Calculated properties

Within ωB97X-D3(BJ), gaseous CrO2Me2⁻ (doublet, anion of: dimethyldioxochromium) is found to have a Hirshfeld partial charge on chromium of 0.53 e, a Hirshfeld charge on each O atom of -0.49 e, a Hirshfeld fragment charge per coordinated methyl group of -0.28 e, an unpaired spin population on chromium from Hirshfeld analysis of 1.05, an integrated spin density on each O atom (Hirshfeld partitioning) of -0.04 and a Hirshfeld spin population on each methyl ligand of 0.01.
gaseous CrOF (name: fluorooxochromium) was studied in ωB97X-D3(BJ), where its Hirshfeld partial charge on chromium equals 0.72 e, its Hirshfeld partial charge on oxygen equals -0.38 e, its Hirshfeld partial charge on fluorine equals -0.34 e, its unpaired spin population on chromium from Hirshfeld analysis equals 3.17, its unpaired spin population on oxygen from Hirshfeld analysis equals -0.20 and its unpaired spin population on fluorine from Hirshfeld analysis equals 0.03.